When the (102) surface of GdAuTe2 (P-421m) is calculated with DFT-r2SCAN, the specific surface energy is 0.36 J m⁻².
When the (111) surface of cesium silver antimony bromide double perovskite (No. 225) is calculated with r2SCAN+rVV10, the specific surface energy is 0.23 J m⁻².